Simulation summary

Mo (110), bare, reaction AlEt3 → AlEt2* + Et* (AlEt3 = triethylaluminium) at a full inhibitor layer of aniline (bound by aniline → C6H6N* + ½ H2; 2.6 per nm²), less one molecule per cell,, 1.54 nm² cell by r2SCAN+rVV10 (remark: an unconfirmed saddle) => Al–C distance between the reacting atoms in the transition state 2.69 angstrom, Al–Mo distance between the reacting atoms in the transition state 3.10 angstrom, C–Mo distance between the reacting atoms in the transition state 2.27 angstrom